* tetragonal ordered Ge0.5SiSn0.5C (space group I-4m2, tetragonal), antimony substitutional on tin (SbSn), 1 in every 5 substituted: AM05 density of states within about 0.4 eV of the Fermi level 0.135 states/eV per atom
* monoclinic TaW5 (space group P2/m, monoclinic), (100) face, t_film = 5.5 Å: LDA surface energy 4.0 J/m²